Calculated properties

1. NaGaP2Se3S3 [P1]: HSE06+D3 ρ 3.502 g/cm³, nearest-neighbor distance averaged over all atoms 2.205 Å, a-axis length 6.246 Å, unit cell dimension b 6.280 Å, lattice constant c 7.026 Å, average Ga-site bond length (6 nearest neighbors) 2.565 Å